Calculated properties

(0001) face of ruthenium with 25% of its hcp hollows filled by oxygen in a 2×2 superstructure, C atom (in C8H20N2Si; bonded to 2 H, N and C; C-N 1.47 Å, C-C 1.52 Å; one of 2 alike) of reacted SiH2(NEt2)2 (split into C8H20N2Si (on O and Ru) and 2 × H (on Ru)), coverage = 0.57/nm2 / PBEsol ΔSCF on r2SCAN+rVV10 geometries (remark: its lab check passed, but had no case like this; other products may be lower) / C 1s binding energy (referenced to the Fermi level, calibrated to one measured line): 285.38 eV
the aqueous cleavage of the Si-Si bond of SiH3-SiH3 (a cluster model of silicon) by HF2⁻, no further explicit waters, etchant at 1 mol/L, associative path / ωB97M-V/SMD//B3LYP-D4 (remark: this method missed its lab check; B3LYP-D4 and ωB97M-V disagree, so the saddle may be misplaced; with so few waters the barrier may be far off) / overall free-energy barrier ΔG‡ (25 °C, largest climb from the reactants or any earlier minimum): 70.9 kJ/mol / decadic logarithm of the Eyring–Polanyi rate per bond in s⁻¹ at 25 °C with etchant at 1 mol dm⁻³: 0.4 / per-bond log_10(k_TST/L mol⁻¹ s⁻¹) at 25 °C in the dilute limit: 0.4
AlN(10-10) with NH2 and H coadsorbed one per site on all first-layer Al and N atoms respectively, band of the scissor of NH2 bonded to Hf (mixed with the scissor of NH2 bonded to Al; 3 modes per cell) at the reacting site before the step N-H* + N-Hf(NH2)3* → (N)2Hf(NH2)2* + NH3 (earlier: HfCl4 binds at N-H and loses Cl as HCl, then NH3 replaces the grafted group's Cl with NH2, releasing HCl (three times)), in-plane cell area of 0.9 nm² / PBEsol (remark: another conformer than in r2SCAN+rVV10) / mean harmonic wavenumber weighted by IR intensity: 1471 cm-1
the reaction Mo((CH3)3CN)2(N(CH3)2)2* → Mo((CH3)3CN)2(N(CH3)2)* + N(CH3)2* on Mo(110) precovered with 9.1 CO per nm², 1.75 nm² cell / harmonic transition-state theory on RPBE//rev-vdW-DF2 (remark: may be too fast, as any rise to the separated fragments isn't counted; the reactant is unbound in this method, so this means little) / log10 of the forward rate coefficient in s⁻¹ at 200 °C: 13.0 / log10 of the forward rate coefficient in s⁻¹ at 300 °C: 13.1 / log10 of the forward rate coefficient in s⁻¹ at 400 °C: 13.1
non-crystalline GeS2, reaction Ge-S + H2S → Ge-SH + H-S of one molecule with one Ge-S bond, scission of a representative 2.22 Å bond, with 4 S around the attacked germanium and 2 Ge subtending 106° at the leaving sulfur / r2SCAN+rVV10 (remark: this method missed its lab check on reaction energies; a learned potential made the glass) / Gibbs free energy of reaction at 25 °C with each gas at 1 bar: 0.69 eV / Gibbs free energy of reaction at 400 °C with each gas at 1 bar: 1.28 eV / Gibbs free energy of reaction at 900 °C with each gas at 1 bar: 2.01 eV
a-InGaZnO (In:Ga:Zn = 1:1:2), O atom (bonded to 2 In and 2 Zn; 3.07 Å from the defect) at interstitial H (charge -1; as H on metal; nearest metals Zn at 1.7 Å, Zn at 1.8 Å, Zn at 2.8 Å, Zn at 3.0 Å and In at 3.0 Å) / r2SCAN (remark: not checked against measurements; a learned potential made the glass; usually not the lowest form at this charge; without the cell's charged background, about 0.2 eV higher per unit of positive charge; with the core hole its sign may differ) / initial-state contribution to the O 1s binding energy shift from the average over O atoms in the defect-free film: -0.12 eV / defect-induced initial-state shift in the O 1s binding energy of the same atom: -0.16 eV
thermal ALD W on W(110), pulse sequence WCl6 → HI → H2, doses: 10 Pa for 2 s then 100 Pa for 10 s then 100 Pa for 10 s, with 5 s purges / a mean-field microkinetic model on r2SCAN+rVV10//rev-vdW-DF2 (worse than guessing on published processes) (remark: this model missed its lab check; no growth of W; that may be false, as this functional puts deposition too far uphill) / net W GPC at 100 °C: 0.00 atoms/nm² / net W GPC at 200 °C: 0.00 atoms/nm²
Pt(CH3)2(CO)2 adsorbate on the Si-terminated (011) surface of PtSi (axis setting b < a < c) precovered with 5.7 I atoms per nm², in-plane cell area 1.58 nm² / optB88-vdW//rev-vdW-DF2 (remark: a rough estimate, and no saddle) / energy required to push the molecule through the adsorbed layer, relative to the gas: 0.77 eV
the reaction Al(C2H5)2Cl* → Al(C2H5)2* + Cl* on Al/Sc-terminated Al3Sc(111) / harmonic transition-state theory on RPBE//rev-vdW-DF2 (remark: no saddle was found on the path) / log10 of the reactive sticking coefficient at 300 °C: -1.7
a-HfO2 (6.7 OH/nm²), reaction O-H* + AlMe2Cl → O-AlMeCl* + CH4 (first ligand exchange), in-plane supercell area of 1.19 nm² / HSE06-D3(BJ)//r2SCAN+rVV10 (remark: one patch of a glass that a learned potential made; other bonds change too) / calculated band gap Eg of the thin slab with surface states at the transition-state geometry: 5.22 eV / calculated thin-slab Eg including surface states after reaction and desorption of any gaseous byproduct: 5.31 eV / energy of the slab's highest occupied state with respect to vacuum after reaction and desorption of any gaseous byproduct: -7.32 eV / lowest unoccupied energy level of the product slab with respect to vacuum, without any gaseous by-product: -2.01 eV
hydroxylated (0001) slab of wurtzite ZnO (bridging OH: 5.6 nm⁻²), surface Zn atom (bonded to 3 O, and to O of the adsorbate; 1.2 Å below the adsorbate-free surface's top heavy atom) beside the adsorbed product of the step O-Sn(NMe2)3* + H2O → O-Sn(NMe2)2(OH)* + HNMe2 (earlier: Sn(NMe2)4 binds at O-H and loses NMe2 as HNMe2), coverage = 0.92/nm2 / HSE06 ΔSCF on r2SCAN+rVV10 geometries (remark: its lab check passed, but had no case like this; the slab has an unscreened polarization field; the slab's own field lowers the top's lines by roughly 0.2 eV against the substrate's; its calibration, in a metal, may not carry over; the product may have lower forms) / Zn 2p3/2 BE (vs. E_vac of the adsorbate-free surface, one-point calibration to experiment): 1024.17 eV
β-gallium sesquioxide, Ga-site Be neighboring Ga-site Li, charge -2, spin 1/2, on the Ga site with 4 O at a mean 1.84 Å and the Ga site with 6 O at a mean 2.00 Å, about C1 symmetry, nucleus: Ga with 4 O at 1.82 to 1.88 Å, 1.88 Å from the atom with the most spin / HSE06 (remark: the isotropic part lacks core polarization) / ⁶⁹Ga A-tensor eigenvalue of least magnitude: -93.3 MHz / intermediate-magnitude principal value of the ⁶⁹Ga hyperfine tensor: -97.1 MHz / largest-magnitude principal value of the ⁶⁹Ga hyperfine tensor: -99.5 MHz
amorphous gallium zinc oxide with an atomic Ga:Zn ratio of 2:1, O atom (of a hydroxyl; neighbours Zn at 1.91 Å (which has 4 O), Ga at 2.03 Å (5 O); H at 0.974 Å; 0.97 Å from the defect) at interstitial H (charge +1; as a hydroxyl; nearest metals Zn at 2.4 Å, Zn at 2.5 Å, Ga at 2.6 Å, Zn at 2.7 Å and Ga at 3.0 Å), 1 eV line broadening, absolute energy scale set by the measured peak of ZnO / r2SCAN with half a core hole (remark: not checked against measurements; a learned potential made the glass; includes a lasting rearrangement of the glass) / σ_peak of the O K-edge absorption (single peak): 1.21 Mb
Si(100)-(2×1), with one Cl on each dimer atom, F atom (in F5Ta; bonded to Ta; F-Ta 1.83 Å) of reacted TaF5 (turned into ClF5Ta (with Cl from the slab, on Si)), coverage 0.85 per nm² / r2SCAN+rVV10 (remark: other products may be lower) / height relative to the topmost heavy atom of the surface before adsorption: 3.5 Å
pristine Al(111) after an uptake of 4.8 O atoms nm⁻², recoil ejection of O from the surface, 9.763 eV O recoil perpendicular to and away from the surface, site 0.01 Å below the outermost atom, 3 O–Al surface bonds, cell area 0.83 nm², 0 K, one run / r2SCAN molecular dynamics / peak retarding force on the recoiling oxygen atom: 5.21 eV/Å / outward z-displacement of O at max. force: 0.89 Å / trajectory angle to the surface normal upon detachment of the oxygen: 35 deg / E_kin,∥(O) on clearing the surface: 0.11 eV / substrate kinetic energy as the oxygen atom escapes from the surface: 0.36 eV / maximum atomic displacement in the slab as the O atom clears the surface: 1.70 Å
SiGe (F-43m) with V on 1.56% of the Ge sites (3.7×10²⁰ cm⁻³), ordered alloy, periodic array of neutral dopants, at the undoped r2SCAN lattice, site symmetry -43m / r2SCAN (remark: not checked against measurements) / average bond length around V: 2.432 Å / off-centre displacement of vanadium: 0.00 Å / magnetic moment per impurity atom: 2.47 Bohr magnetons / average nearest-neighbor distance of the replaced atom in the undoped crystal: 2.402 Å